Computed values

| formula | case | theory | remark | ¹⁷O quadrupolar coupling constant C_Q [MHz] |
|---|---|---|---|---|
| amorphous InGaZnO4 of low density (4.75 g/cm³) | O atom (bonded to 2 In and 1 Zn; 3.29 Å from the defect) at an O vacancy holding two H (charge 0; as two H on metals; the missing O was bonded to 2 In, 1 Ga and 1 Zn; nearest metals Zn at 2.0 Å, Ga at 2.4 Å, In at 2.5 Å, In at 2.5 Å and Ga at 3.3 Å) | LAK on r²SCAN geometries | such values missed their lab check; a learned potential made the glass | 4.55 |